Computed values

We ran HSE06 on the Cu_i defect in alpha-tellurium dioxide (remark: a lower state may be missing; less sure for a partly filled d or f shell; the host's gap may be too narrow; this method missed its lab check) and found that its trap level Et − Ev (2+/1+) is 1.57 eV, its trap depth Ec − Et (2+/1+) is 2.63 eV, its trap level Et − Ev (1+/1-) is 2.87 eV and its trap depth Ec − Et (1+/1-) is 1.34 eV.
When interstitial H in HfSiO4 in I41/amd (in its lowest form at each charge) is calculated with HSE06 (remark: not checked against measurements), the trap level Et − Ev (1+/1-) is 4.76 eV, the linear pressure coefficient of ε(+1/-1) − E_VBM is 3 meV/GPa and the pressure coefficient of the depth of the (+1/-1) charge transition level below the conduction band edge is 22 meV/GPa.
When S on P's site in free-standing monolayer phosphorene is calculated with HSE06 (remark: a charge is only barely stable; such values missed their lab check), the trap level Et − Ev (0/1-) is 1.55 eV, the trap depth Ec − Et (0/1-) is 0.05 eV and the Fermi-level position of the 0/-1 charge-state transition, with the vacuum level as zero is -3.91 eV.
When the Si_i defect in molybdenite (molybdenum disulfide) in P6_3/mmc, no. 194 is calculated with HSE06 (remark: a lower state may be missing; this method missed its lab check), the trap level Et − Ev (2+/1+) is 0.82 eV, the trap depth Ec − Et (2+/1+) is 0.63 eV, the trap level Et − Ev (1+/2-) is 1.03 eV and the trap depth Ec − Et (1+/2-) is 0.41 eV.
When a vacancy of Ga in wurtzite GaN in P63mc (in its lowest form at each charge) is calculated with r²SCAN (remark: the spin is unsure; not checked against measurements), the trap level Et − Ev (0/1-) is 1.01 eV, the linear pressure coefficient of ε(0/-1) − E_VBM is -2 meV/GPa and the pressure coefficient of the depth of the (0/-1) charge transition level below the conduction band edge is 38 meV/GPa.
When Na on W's site in 2H-WS2 in P63/mmc is calculated with G0W0 from r2SCAN + r2SCAN+rVV10 relaxation energies (remark: a charge may not be stable; an unsure finite-size correction; a doubtful quasiparticle; not converged with the cell's size; not checked against measurements), the trap level Et − Ev (2-/3-) is 1.70 eV.
We ran DD-RSH-CAM on interstitial Mn in rutile SnO2 in P42/mnm (remark: a lower state may be missing; less sure for a partly filled d or f shell; the host's gap may be too wide; this method missed its lab check) and found that its trap level Et − Ev (3+/2+) is 2.56 eV and its trap depth Ec − Et (3+/2+) is 1.58 eV.
When the B_Be defect in alpha-beryllium oxide (in its lowest form at each charge) is calculated with r²SCAN (remark: not checked against measurements), the trap level Et − Ev (1-/3-) is 7.62 eV, the linear pressure coefficient of ε(-1/-3) − E_VBM is 47 meV/GPa and the pressure coefficient of the depth of the (-1/-3) charge transition level below the conduction band edge is 3 meV/GPa.